(100)-oriented NiS$_{2}$ surface in Pnnm, orthorhombic, 4.5 Å film | HSE (remark: doubtful: it includes the strain energy of another functional's geometry) | E$_{surf}$ 0.54 J m⁻²
(101)-oriented AsCeORu surface in P4/nmm, tetragonal, 7.2 Å film | r²SCAN (remark: doubtful: the cell isn't fully relaxed) | total magnetic moment per atom 0.12 μB per atom